Simulation summary

At the HSE06 on r2SCAN geometries level, a Ga atom (bonded to 4 O; 2.86 Å from the defect) at an O vacancy holding one H (charge +1; as H on metal; the missing O was bonded to 1 In, 1 Ga and 2 Zn; nearest metals Zn at 1.9 Å, Zn at 2.0 Å, Ga at 2.9 Å, Ga at 3.0 Å and In at 3.7 Å) in non-crystalline In–Ga–Zn oxide with [In]:[Ga]:[Zn] = 4:2:3 (remark: such values missed their lab check; a learned potential made the glass; includes a lasting rearrangement of the glass) shows a quadrupole coupling C_Q of ⁷¹Ga of 21.4 MHz.
According to optB88-vdW//rev-vdW-DF2, AlCl3 adsorbed on Al-terminated θ-CuAl2(001) precovered with 15.7 Al per nm² (1.46 nm² of surface per periodic cell) (remark: the same calculation in rev-vdW-DF2 missed its lab check on clean surfaces) has an adsorption energy (negative if bound) of -1.68 eV and a change in adsorption energy from the clean surface (positive if weaker) of 0.24 eV.
According to transition-state theory on HSE06-D3(BJ)//r2SCAN+rVV10, the reaction HfCl4 → HfCl3* + Cl* on amorphous SiO2 with 4.1 Si-CH3 per nm² (1.45 nm² cell, gas at 10 Pa) (remark: r2SCAN+rVV10 missed its lab check on sticking probabilities; an unconfirmed saddle; may include the release of crowding strain; one patch of a glass that a learned potential made; the slab may have a lower form; with estimated vibrations) has a log10 of the rate constant of the reaction from the adsorbed state in s⁻¹ (250 °C) of -5.9.
According to LAK, orthorhombic Ca2 In1 [Pnma] (r2SCAN-optimized geometry with lattice parameters b < a < c) has a ballistic conductance per area (across the (111) plane) of 0.217 ×10¹⁵ S/m².
According to B2GP-PLYP-D3(BJ)//ωB97X-D3(BJ), electron-impact ion-pair formation from gas-phase TiFCl giving TiCl⁺ and F⁻ (remark: not checked against measurements) has a thermochemical threshold energy at 0 K of 10.03 eV.
According to r2SCAN+rVV10, N2H4 on am-InGaZnO4 with a surface OH concentration of 6.9×10¹⁴ cm⁻² (molecular adsorbate, areal density 0.86 nm⁻²) (remark: not checked against measurements; one small patch, and a learned potential made the glass; the surface is metastable, as it has a lower form) has an adsorption energy (negative if bound) of -1.43 eV.
According to transition-state theory on ωB97M-V//r2SCAN+rVV10, the etch step (*Si)SiHF2 + HF(g) → *SiH + SiHF3(g) (HF breaking the last Si-Si back bond) on Si(111), with one H on each top Si atom (1.15 nm² cell) (remark: r2SCAN+rVV10 missed its lab check on barriers) has a log10 of the rate of crossing the barrier in s⁻¹ (from the gas at 1 Torr, per free site, 25 °C) of -18.3, a log10 of the rate of crossing the barrier in s⁻¹ (from the gas at 1 Torr, per free site, 250 °C) of -9.4, a log10 of the rate of crossing the barrier in s⁻¹ (from the gas at 1 Torr, per free site, 600 °C) of -4.6, a log10 of the rate constant of crossing the barrier in s⁻¹ (from the adsorbed state, 25 °C) of -13.0 and a log10 of the rate constant of crossing the barrier in s⁻¹ (from the adsorbed state, 250 °C) of -2.6.
According to rev-vdW-DF2, outward migration of nitrogen at Ir(111) (θ_N = 1.7 nm⁻², IS: lowest subsurface minimum at depth ≤ 2.15 Å, FS: lowest on-surface minimum) has an overall barrier (without zero-point energy) of 0.13 eV, a zero-point correction to the barrier of -0.03 eV and a rate prefactor (300 °C) of 8.6e+12 s⁻¹.
At the ωB97M-V/C-PCM//B3LYP-D4 level, the aqueous cleavage of the Si-Si bond of Si(OH)2F-SiH3 (a cluster model of silicon) by HF2⁻ (3 further explicit waters, etchant at 1 mol/L, associative path) (remark: this method missed its lab check; the change with temperature is unreliable) shows a log10 of the Eyring rate per bond in s⁻¹ (80 °C, 1 mol/L of etchant) of 2.6.
At the detailed balance with unit sticking on rev-vdW-DF2 level, HCHO adsorbed on the Ni (111) facet (remark: this method missed its lab check on binding energies) shows a log10 of the desorption rate constant in s⁻¹ (200 °C) of 7.0, a log10 of the desorption rate constant in s⁻¹ (300 °C) of 8.7 and a log10 of the desorption rate constant in s⁻¹ (400 °C) of 9.9.
According to r2SCAN+rVV10, HF adsorbed on the hydroxylated (1-102) surface of α-Al2O3 carrying 4.1 terminal and 4.1 bridging OH per nm² (coverage 0.82 per nm², reacted: split into F (on Al) and H (on O), 1 F-H bond opened) (remark: not checked against measurements) has a reactive adsorption energy from the gas (negative if exothermic) of -2.61 eV.
At the CCSD(T)//ωB97X-D3(BJ) level, electron-impact cracking of MoO2Cl(NH2) gas to MoO2(NH2)⁺ + Cl + 2e⁻ (remark: not checked against measurements; some of this molecule's thresholds have a large triples correction) shows a thermochemical threshold energy at 0 K of 12.73 eV.
At the optB88-vdW//rev-vdW-DF2 level, the elementary step *Al(N(CH3)2)3I → *Al(N(CH3)2)3 + *I over the Al-terminated Al3Ti (110) facet (remark: this method puts whole depositions too far uphill) shows a reaction energy (each species adsorbed separately) of -0.38 eV.
At the r2SCAN+rVV10 level, the reaction HCOOH → CHO2* + H* (by C-H scission, on the surface's metal atoms) on bare TiN(100) (1.16 nm² cell) shows a C-H distance at the transition state (a bond that the reaction breaks) of 1.80 Å and a lower bound on the transition state's imaginary frequency of 189 cm-1.
At the r2SCAN+rVV10 level, the SiH3(NiPr2)/Ge(100) adsorption system, bare p(2×2) substrate with buckled dimers (molecular adsorbate, areal density 0.78 nm⁻²) shows a net Bader charge on the adsorbate of 0.09 e and a vacuum level shift on adsorption of -0.84 eV.
At the RPBE//r2SCAN+rVV10 level, the etch step *MoOF2 + *F → MoOF3(g) (the Mo is an adatom, and takes F from the terrace) on Mo(110) with a terrace F coverage of 8.0 nm⁻² (simulation cell with a 1.12 nm² cross-section parallel to the surface) (remark: not checked against measurements; a structure isn't fully relaxed) shows a reaction energy (to the adsorbed products, before desorption) of 0.30 eV and a reaction energy (to the adsorbed product in its lowest form found) of 0.00 eV.
According to scalar-relativistic CCSD(T), an isolated Ne⁰–Au⁰ atom pair (lowest-lying state found, measured from the free-atom dissociation limit) (remark: not checked against measurements) has an interaction energy (1.3 Å apart) of 23.89 eV, an interaction energy (1.4 Å apart) of 15.16 eV, an interaction energy (1.5 Å apart) of 9.704 eV, an interaction energy (1.6 Å apart) of 6.299 eV, an interaction energy (1.8 Å apart) of 2.806 eV and an interaction energy (2 Å apart) of 1.349 eV.
According to ωB97M-V//ωB97X-D3(BJ), the gas-phase dissociation Ru(NMe2)⁻ → Ru + NMe2⁻ (remark: not checked against measurements; spin-contaminated; an atom's spin-orbit lowering may be too small) has a dissociation energy at 0 K of 2.54 eV.
At the HSE06 level, the Cu_Zn defect in zinc blende ZnS [F-43m] (most stable geometry for each charge state) (remark: not checked against measurements) shows a relaxation volume (charge -1, Fermi level at the valence band top) of -4.0 Å³, a relaxation volume (charge -1, Fermi level at the conduction band bottom) of -14.1 Å³, a slope of the formation energy with tensile biaxial strain in the (001) plane (charge -1, Fermi level at the valence band top) of 16 meV/% and a slope of the formation energy with tensile strain under uniaxial stress along [110] (charge -1, Fermi level at the valence band top) of 8 meV/%.
According to r2SCAN+rVV10, Au5 on S-deficient monolayer MoS2 (freestanding, one S vacancy per 16 top S sites) (lowest-lying isomer found, unreacted with the support) (remark: this method missed its lab check) has an energy per atom relative to the bulk metal of 1.02 eV and a binding energy per atom against free atoms (positive if bound) of 2.80 eV.
At the transition-state theory on r2SCAN+rVV10 level, the reaction [C5H7O2]* + HfCl4 → Cl* + [C5H7O2]HfCl3* at a full inhibitor layer of acetylacetone (enol) (bound by Hacac + OH* → C5H7O2* + H2O; 2.8 per nm²) on wurtzite-structure (B4) CoO(0001) with 5.7 bridging OH per nm², standing in for the native oxide of cobalt (A = 1.40 nm², P = 10 Pa) (remark: not checked against measurements; from a constrained structure, not a true saddle; other bonds change too; with estimated vibrations) shows a log10 of the net rate per site in s⁻¹, ignoring competing reactions (150 °C) of 4.1, a log10 of the net rate per site in s⁻¹, ignoring competing reactions (250 °C) of 4.0 and a log10 of the net rate per site in s⁻¹, ignoring competing reactions (350 °C) of 3.9.
At the RPBE//r2SCAN+rVV10 level, the initially bare amorphous HfO2 surface after substitution of 2 Cl for each of 2.5 O atoms per nm² (simulation cell with a 1.20 nm² cross-section parallel to the surface) (remark: a rebuilt layer, which a real surface needn't reach; one patch of a glass that a learned potential made) shows a shift of the vacuum level from the unmodified surface (against the potential deep in the slab) of 0.83 eV.
According to r2SCAN-D4//PBE0-D3(BJ), the gas-phase reaction BiMe2Br → BiMe2 + Br (remark: not checked against measurements) has a bond dissociation enthalpy at 298 K of 281.7 kJ/mol.
According to scalar-relativistic r2SCAN, an isolated Ti⁰–Lu⁰ atom pair (lowest-lying state found, measured from the free-atom dissociation limit) (remark: not checked against measurements) has an interaction energy (0.7 Å apart) of 609.3 eV, an interaction energy (0.8 Å apart) of 353.3 eV and an interaction energy (0.9 Å apart) of 208.8 eV.